First-principles data

amorphous InGaZnO4, O atom (bonded to 1 In, 1 Ga and 1 Zn; 2.48 Å from the defect) at interstitial H (charge +1; as a hydroxyl; nearest metals Zn at 2.2 Å, Zn at 2.4 Å, Zn at 2.7 Å, In at 2.7 Å and In at 2.9 Å); DFT (r2SCAN) (remark: such values missed their lab check; a learned potential made the glass); oxygen-17 quadrupolar coupling C_Q 4.73 MHz; asymmetry η_Q of the quadrupole coupling tensor 0.29